| formula | symmetry | method | result |
|---|---|---|---|
| BiNiO2F | #9 | r²SCAN | ρ 8.29 g cm⁻³; energy relative to the most stable decomposition products 86 meV/atom; cohesion energy 4.25 eV atom⁻¹ |
| BaCo2RuO5 | #186 | r2SCAN+U | ρ 6.17 g cm⁻³; energy relative to the most stable decomposition products 58 meV/atom |
| Pr8Ru4O19 | P-4 | r²SCAN | ρ 6.74 g cm⁻³; energy relative to the most stable decomposition products 59 meV/atom |
| HgSe2S4 | #5 | r²SCAN | ρ 4.37 g cm⁻³; energy relative to the most stable decomposition products 63 meV/atom; cohesion energy 2.47 eV atom⁻¹ |
| K2Na3B3 | #115 | r²SCAN | ρ 1.14 g cm⁻³; energy relative to the most stable decomposition products 48 meV/atom; cohesion energy 2.95 eV atom⁻¹; electronic density of states at the Fermi level N(E_F) 0.34 per eV per atom |
| IrTeF7 | C2/m | r2SCAN+rVV10 | ρ 5.14 g cm⁻³; energy relative to the most stable decomposition products 84 meV/atom; cohesion energy 3.69 eV atom⁻¹ |
| Ba2LuO3(O2) | #14 | r²SCAN | ρ 6.44 g cm⁻³; energy relative to the most stable decomposition products 62 meV/atom; cohesion energy 5.50 eV atom⁻¹ |
| Sr3AgOsO6 | #167 | r²SCAN | ρ 6.87 g cm⁻³; energy relative to the most stable decomposition products 49 meV/atom; cohesion energy 5.22 eV atom⁻¹ |
| SmPtGeBr7 | #72 | r2SCAN+rVV10 | ρ 4.55 g cm⁻³; energy relative to the most stable decomposition products 90 meV/atom |
| Cs2VO(SO4)2 | #9 | r2SCAN+U+rVV10 | ρ 3.82 g cm⁻³; energy relative to the most stable decomposition products 18 meV/atom |
| CuZrO3 | P-1 | r²SCAN | ρ 6.00 g cm⁻³; energy relative to the most stable decomposition products 37 meV/atom; cohesion energy 6.14 eV atom⁻¹ |
| LiCuMg6O8 | #225 | r2SCAN+U | ρ 3.92 g cm⁻³ |
| RuIrO5 | #14 | r2SCAN+U+rVV10 | ρ 8.42 g cm⁻³; energy relative to the most stable decomposition products 81 meV/atom; electronic density of states at the Fermi level N(E_F) 0.25 per eV per atom |
| OsNbO4 | #88 | r²SCAN | ρ 8.59 g cm⁻³; energy relative to the most stable decomposition products 58 meV/atom; cohesion energy 6.34 eV atom⁻¹; electronic density of states at the Fermi level N(E_F) 0.06 per eV per atom |
| TiSn3O5 | #15 | r2SCAN+rVV10 | ρ 5.33 g cm⁻³; energy relative to the most stable decomposition products 56 meV/atom; cohesion energy 5.33 eV atom⁻¹ |
| La3O4 | #12 | r²SCAN | ρ 6.32 g cm⁻³; cohesion energy 6.80 eV atom⁻¹ |